Simulation summary

## RbBe2PS in I4mm, no. 107, gap: G0W0, wavelength: 589, thickness: 500
r²SCAN with independent particles and G0W0's gap, at 589 nm results
refractive index at 589 nm, if that lies below the direct gap: 2.28
birefringence at 589 nm, if that lies below the direct gap: 0.094

## In2Si2O7 in C2/m, no. 12, gap: HSE06, wavelength: 589, thickness: 500
r²SCAN with independent particles and HSE06's gap, at 589 nm results
refractive index at 589 nm, if that lies below the direct gap: 1.76
birefringence at 589 nm, if that lies below the direct gap: 0.069

## NaLuS2 in R-3m, gap: HSE06, wavelength: 589, thickness: 500
r²SCAN with independent particles and HSE06's gap, at 589 nm results
refractive index at 589 nm, if that lies below the direct gap: 2.31
birefringence at 589 nm, if that lies below the direct gap: 0.136